Calculated properties

Q: What does HSE06@PBE give for Ba₂HfZrO₆ in P4/mmm, tetragonal (ε_[001] = +0.75%, uniaxial)?
A: The calculated energy band gap is 5.16 eV.

Task: estimate the DFT-PBE result for ScCo₆Ge₆ in P6/mmm, hexagonal.
Answer: V/N 13.2 Å3/atom